First-principles data

At the r2SCAN level, MnRhPdAl in I$\bar{4}$m2 shows an ω$_p$ of 3.52 eV, a Fermi velocity v$_F$ (rms) of 6.62 ×10⁵ m/s, a bulk resistivity × electron mean free path of 26.8 ×10⁻¹⁶ Ω m², a minimum plasma frequency of 3.38 eV, a maximum plasma energy ħω_p of 3.78 eV and a resistivity scaling figure of merit ρλ for the best axis of 23.2 ×10⁻¹⁶ Ω m².
According to r2SCAN, La$_8$Ir$_3$Au$_3$N in R$\bar{3}$m has an ω$_p$ of 2.46 eV, a Fermi velocity v$_F$ (rms) of 3.45 ×10⁵ m/s, a bulk resistivity × electron mean free path of 31.1 ×10⁻¹⁶ Ω m², a minimum plasma frequency of 2.24 eV, a maximum plasma energy ħω_p of 2.56 eV and a resistivity scaling figure of merit ρλ for the best axis of 30.0 ×10⁻¹⁶ Ω m².
At the r2SCAN level, Ba$_2$SrTaO$_6$ in C2/m shows an ω$_p$ of 0.92 eV, a Fermi velocity v$_F$ (rms) of 0.90 ×10⁵ m/s, a bulk resistivity × electron mean free path of 57.9 ×10⁻¹⁶ Ω m², a minimum plasma frequency of 0.85 eV, a maximum plasma energy ħω_p of 1.00 eV and a resistivity scaling figure of merit ρλ for the best axis of 50.9 ×10⁻¹⁶ Ω m².
At the r2SCAN level, V4MnRu in P4/mmm shows an ω$_p$ of 3.64 eV, a Fermi velocity v$_F$ (rms) of 3.81 ×10⁵ m/s, a bulk resistivity × electron mean free path of 17.0 ×10⁻¹⁶ Ω m², a minimum plasma frequency of 2.40 eV, a maximum plasma energy ħω_p of 4.12 eV and a resistivity scaling figure of merit ρλ for the best axis of 13.0 ×10⁻¹⁶ Ω m².
At the r2SCAN level, YCu$_8$In$_3$ in R3m shows an ω$_p$ of 3.68 eV, a Fermi velocity v$_F$ (rms) of 6.45 ×10⁵ m/s, a bulk resistivity × electron mean free path of 24.6 ×10⁻¹⁶ Ω m², a minimum plasma frequency of 3.40 eV, a maximum plasma energy ħω_p of 3.82 eV and a resistivity scaling figure of merit ρλ for the best axis of 23.1 ×10⁻¹⁶ Ω m².
According to r2SCAN, ZrFe4Pd in F-43m has an ω$_p$ of 3.07 eV, a Fermi velocity v$_F$ (rms) of 2.26 ×10⁵ m/s, a bulk resistivity × electron mean free path of 16.3 ×10⁻¹⁶ Ω m² and a current spin polarization of 45 %.
According to r2SCAN, HfVRu2 in Fm-3m has an ω$_p$ of 3.40 eV, a Fermi velocity v$_F$ (rms) of 4.00 ×10⁵ m/s and a bulk resistivity × electron mean free path of 19.5 ×10⁻¹⁶ Ω m².
According to r²SCAN+U, Ag2FeO4 in Fddd has an ω$_p$ of 0.96 eV, a Fermi velocity v$_F$ (rms) of 1.56 ×10⁵ m/s, a bulk resistivity × electron mean free path of 93.3 ×10⁻¹⁶ Ω m², a minimum plasma frequency of 0.64 eV, a maximum plasma energy ħω_p of 1.34 eV and a resistivity scaling figure of merit ρλ for the best axis of 50.1 ×10⁻¹⁶ Ω m².
According to r2SCAN, TmRuGe in Pnma has an ω$_p$ of 3.12 eV, a Fermi velocity v$_F$ (rms) of 2.96 ×10⁵ m/s, a bulk resistivity × electron mean free path of 16.1 ×10⁻¹⁶ Ω m², a minimum plasma frequency of 2.23 eV, a maximum plasma energy ħω_p of 3.95 eV and a resistivity scaling figure of merit ρλ for the best axis of 11.0 ×10⁻¹⁶ Ω m².
At the r2SCAN level, HfTaW$_4$ in F$\bar{4}$3m shows an ω$_p$ of 5.07 eV, a Fermi velocity v$_F$ (rms) of 6.50 ×10⁵ m/s and a bulk resistivity × electron mean free path of 12.9 ×10⁻¹⁶ Ω m².
According to r2SCAN, PdZnIn in Cmcm has an ω$_p$ of 6.28 eV, a Fermi velocity v$_F$ (rms) of 9.70 ×10⁵ m/s, a bulk resistivity × electron mean free path of 12.7 ×10⁻¹⁶ Ω m², a minimum plasma frequency of 5.02 eV, a maximum plasma energy ħω_p of 7.44 eV and a resistivity scaling figure of merit ρλ for the best axis of 9.95 ×10⁻¹⁶ Ω m².
According to r²SCAN+U, monoclinic Mn2YSr2O7 in P21/m has an ω$_p$ of 2.61 eV, a Fermi velocity v$_F$ (rms) of 6.47 ×10⁵ m/s, a bulk resistivity × electron mean free path of 47.5 ×10⁻¹⁶ Ω m², a minimum plasma frequency of 0.36 eV, a maximum plasma energy ħω_p of 3.32 eV and a resistivity scaling figure of merit ρλ for the best axis of 29.6 ×10⁻¹⁶ Ω m².
According to r2SCAN, CoRh$_4$Zn$_2$Sn in P4/mmm has an ω$_p$ of 3.98 eV, a Fermi velocity v$_F$ (rms) of 5.63 ×10⁵ m/s, a bulk resistivity × electron mean free path of 21.1 ×10⁻¹⁶ Ω m², a minimum plasma frequency of 3.79 eV, a maximum plasma energy ħω_p of 4.08 eV and a resistivity scaling figure of merit ρλ for the best axis of 19.1 ×10⁻¹⁶ Ω m².
At the r2SCAN level, La$_2$IrCu in Amm2 shows an ω$_p$ of 4.58 eV, a Fermi velocity v$_F$ (rms) of 4.85 ×10⁵ m/s, a bulk resistivity × electron mean free path of 12.0 ×10⁻¹⁶ Ω m², a minimum plasma frequency of 3.89 eV, a maximum plasma energy ħω_p of 5.23 eV and a resistivity scaling figure of merit ρλ for the best axis of 9.17 ×10⁻¹⁶ Ω m².
According to r2SCAN, Y$_6$Al$_7$ in R$\bar{3}$m has an ω$_p$ of 2.93 eV, a Fermi velocity v$_F$ (rms) of 3.47 ×10⁵ m/s, a bulk resistivity × electron mean free path of 22.5 ×10⁻¹⁶ Ω m², a minimum plasma frequency of 2.37 eV, a maximum plasma energy ħω_p of 3.17 eV and a resistivity scaling figure of merit ρλ for the best axis of 19.6 ×10⁻¹⁶ Ω m².
According to r2SCAN, Sc$_2$Rh$_5$Ga in Pbam has an ω$_p$ of 3.03 eV, a Fermi velocity v$_F$ (rms) of 2.85 ×10⁵ m/s, a bulk resistivity × electron mean free path of 17.0 ×10⁻¹⁶ Ω m², a minimum plasma frequency of 2.94 eV, a maximum plasma energy ħω_p of 3.20 eV and a resistivity scaling figure of merit ρλ for the best axis of 15.8 ×10⁻¹⁶ Ω m².
According to r²SCAN+rVV10, YbCd$_2$Sb$_2$ in P$\bar{3}$m1 has an ω$_p$ of 1.24 eV, a Fermi velocity v$_F$ (rms) of 3.27 ×10⁵ m/s, a bulk resistivity × electron mean free path of 122 ×10⁻¹⁶ Ω m², a minimum plasma frequency of 0.86 eV, a maximum plasma energy ħω_p of 1.39 eV and a resistivity scaling figure of merit ρλ for the best axis of 106 ×10⁻¹⁶ Ω m².
At the r2SCAN level, V$_2$CrSi in P4$_2$/mmc shows an ω$_p$ of 2.29 eV, a Fermi velocity v$_F$ (rms) of 2.25 ×10⁵ m/s, a bulk resistivity × electron mean free path of 22.7 ×10⁻¹⁶ Ω m², a minimum plasma frequency of 2.15 eV, a maximum plasma energy ħω_p of 2.54 eV and a resistivity scaling figure of merit ρλ for the best axis of 19.1 ×10⁻¹⁶ Ω m².
According to r2SCAN, MgVB$_4$ in Immm has an ω$_p$ of 2.39 eV, a Fermi velocity v$_F$ (rms) of 4.84 ×10⁵ m/s, a bulk resistivity × electron mean free path of 42.6 ×10⁻¹⁶ Ω m², a minimum plasma frequency of 2.23 eV, a maximum plasma energy ħω_p of 2.53 eV and a resistivity scaling figure of merit ρλ for the best axis of 37.9 ×10⁻¹⁶ Ω m².
According to r2SCAN, Li$_4$NbO$_4$ in I4/m has an ω$_p$ of 3.17 eV, a Fermi velocity v$_F$ (rms) of 11.6 ×10⁵ m/s, a bulk resistivity × electron mean free path of 56.4 ×10⁻¹⁶ Ω m², a minimum plasma frequency of 0.08 eV, a maximum plasma energy ħω_p of 5.49 eV and a resistivity scaling figure of merit ρλ for the best axis of 18.8 ×10⁻¹⁶ Ω m².
At the r2SCAN level, Ru$_2$B$_3$ in P6$_3$/mmc shows an ω$_p$ of 4.90 eV, a Fermi velocity v$_F$ (rms) of 6.78 ×10⁵ m/s, a bulk resistivity × electron mean free path of 14.7 ×10⁻¹⁶ Ω m², a minimum plasma frequency of 4.26 eV, a maximum plasma energy ħω_p of 5.19 eV and a resistivity scaling figure of merit ρλ for the best axis of 13.2 ×10⁻¹⁶ Ω m².
According to r²SCAN+rVV10, RhSnS4 in C2/m has an ω$_p$ of 2.08 eV, a Fermi velocity v$_F$ (rms) of 2.24 ×10⁵ m/s, a bulk resistivity × electron mean free path of 28.3 ×10⁻¹⁶ Ω m², a minimum plasma frequency of 1.40 eV, a maximum plasma energy ħω_p of 2.93 eV and a resistivity scaling figure of merit ρλ for the best axis of 15.4 ×10⁻¹⁶ Ω m².
According to r2SCAN, V$_2$CoNi in P4/mmm has an ω$_p$ of 5.32 eV, a Fermi velocity v$_F$ (rms) of 3.82 ×10⁵ m/s, a bulk resistivity × electron mean free path of 6.96 ×10⁻¹⁶ Ω m², a minimum plasma frequency of 4.71 eV, a maximum plasma energy ħω_p of 5.60 eV and a resistivity scaling figure of merit ρλ for the best axis of 6.08 ×10⁻¹⁶ Ω m².
According to r2SCAN, hexagonal Rh3ErSi2 in P6/mmm has an ω$_p$ of 4.98 eV, a Fermi velocity v$_F$ (rms) of 7.87 ×10⁵ m/s, a bulk resistivity × electron mean free path of 17.0 ×10⁻¹⁶ Ω m², a minimum plasma frequency of 2.82 eV, a maximum plasma energy ħω_p of 7.64 eV and a resistivity scaling figure of merit ρλ for the best axis of 7.95 ×10⁻¹⁶ Ω m².
According to r2SCAN, YAu$_7$Al$_5$ in Imm2 has an ω$_p$ of 3.66 eV, a Fermi velocity v$_F$ (rms) of 6.10 ×10⁵ m/s, a bulk resistivity × electron mean free path of 23.9 ×10⁻¹⁶ Ω m², a minimum plasma frequency of 3.22 eV, a maximum plasma energy ħω_p of 4.24 eV and a resistivity scaling figure of merit ρλ for the best axis of 19.2 ×10⁻¹⁶ Ω m².
At the r2SCAN level, Ba$_2$Mg$_4$GeSi$_3$ in P$\bar{4}$m2 shows an ω$_p$ of 4.24 eV, a Fermi velocity v$_F$ (rms) of 8.87 ×10⁵ m/s, a bulk resistivity × electron mean free path of 27.8 ×10⁻¹⁶ Ω m², a minimum plasma frequency of 0.49 eV, a maximum plasma energy ħω_p of 5.18 eV and a resistivity scaling figure of merit ρλ for the best axis of 18.7 ×10⁻¹⁶ Ω m².
According to r2SCAN, Zr$_2$NbPt in Ama2 has an ω$_p$ of 3.98 eV, a Fermi velocity v$_F$ (rms) of 3.98 ×10⁵ m/s, a bulk resistivity × electron mean free path of 13.1 ×10⁻¹⁶ Ω m², a minimum plasma frequency of 3.76 eV, a maximum plasma energy ħω_p of 4.29 eV and a resistivity scaling figure of merit ρλ for the best axis of 11.7 ×10⁻¹⁶ Ω m².
According to r2SCAN, Ti$_4$AlC$_2$Se in P$\bar{6}$m2 has an ω$_p$ of 2.79 eV, a Fermi velocity v$_F$ (rms) of 4.18 ×10⁵ m/s, a bulk resistivity × electron mean free path of 27.0 ×10⁻¹⁶ Ω m², a minimum plasma frequency of 1.77 eV, a maximum plasma energy ħω_p of 3.17 eV and a resistivity scaling figure of merit ρλ for the best axis of 21.0 ×10⁻¹⁶ Ω m².
At the r2SCAN level, Ba$_3$Sb$_2$O$_7$ in I4/mmm shows an ω$_p$ of 2.94 eV, a Fermi velocity v$_F$ (rms) of 6.13 ×10⁵ m/s, a bulk resistivity × electron mean free path of 37.6 ×10⁻¹⁶ Ω m², a minimum plasma frequency of 0.14 eV, a maximum plasma energy ħω_p of 3.60 eV and a resistivity scaling figure of merit ρλ for the best axis of 25.1 ×10⁻¹⁶ Ω m².
According to r2SCAN, Ba3Ga4Ge2 in C2/m has an ω$_p$ of 2.30 eV, a Fermi velocity v$_F$ (rms) of 3.79 ×10⁵ m/s, a bulk resistivity × electron mean free path of 37.5 ×10⁻¹⁶ Ω m², a minimum plasma frequency of 1.72 eV, a maximum plasma energy ħω_p of 2.80 eV and a resistivity scaling figure of merit ρλ for the best axis of 25.3 ×10⁻¹⁶ Ω m².
At the r2SCAN level, BaMn$_2$Ga$_9$ in P6/mmm shows an ω$_p$ of 3.24 eV, a Fermi velocity v$_F$ (rms) of 4.22 ×10⁵ m/s, a bulk resistivity × electron mean free path of 20.9 ×10⁻¹⁶ Ω m², a minimum plasma frequency of 2.75 eV, a maximum plasma energy ħω_p of 4.05 eV and a resistivity scaling figure of merit ρλ for the best axis of 13.9 ×10⁻¹⁶ Ω m².
According to r2SCAN, Sc$_7$Sn$_3$N$_2$ in I4/mmm has an ω$_p$ of 2.30 eV, a Fermi velocity v$_F$ (rms) of 2.72 ×10⁵ m/s, a bulk resistivity × electron mean free path of 26.0 ×10⁻¹⁶ Ω m², a minimum plasma frequency of 1.41 eV, a maximum plasma energy ħω_p of 2.64 eV and a resistivity scaling figure of merit ρλ for the best axis of 19.8 ×10⁻¹⁶ Ω m².